(110)-oriented beta-FeSi2 surface, terminated by Si over Si and Si; DFT-r2SCAN; surface energy: 1.91 J/m²
HfZrO4 [Pc], Al on Zr's site next to Si on Hf's site, an ordered alloy; DFT-HSE06; binding energy (positive if they attract) (Al_Zr(-1) + Si_Hf(+1) → Al_Zr–Si_Hf(0)): 0.58 eV; binding energy (positive if they attract) (Al_Zr(-1) + Si_Hf(0) → Al_Zr–Si_Hf(-1)): 0.49 eV